Calculated properties

- amorphous HfO2 surface with an OH density of 6.7 nm⁻², reaction O-H* + Hf(NMe2)4 → O-Hf(NMe2)3* + HNMe2 (Hf(NMe2)4 = tetrakis(dimethylamido)hafnium) at a full inhibitor layer of imidazole (bound by imidazole + OH* → C3H3N2* + H2O; 3.3 per nm²), 1.19 nm² surface unit cell: r²SCAN+rVV10 (remark: one patch of a glass that a learned potential made) reacting H-N distance at the transition state 1.48 Å, reacting Hf-O distance at the transition state 3.96 Å, reacting O-H distance at the transition state 1.11 Å, reacting Hf-N distance at the transition state 2.13 Å
- clean TiN (100) facet, reaction [C4H7O2]* + MoO2Cl2 → Cl* + [C4H7O2]MoO2Cl* at a full inhibitor layer of butanoic acid (bound by nPrCOOH → C4H7O2* + ½ H2; 5.6 per nm²), 1.78 nm² surface unit cell: optB88-vdW//r²SCAN+rVV10 (remark: not checked against measurements; in the adsorbed product the ligand only bridges to the surface) reaction energy (from the separated reactants to the adsorbed products) 0.45 eV